DFT results

Formula & Symmetry & Functional & Calculated bandgap [eV] \\
\hline
Li4Ca2MgSi2N6 & C2/m & DFT-HSE06 & 4.6 \\
CrNbVO6 & P42nm & r²SCAN+U & 0.9 \\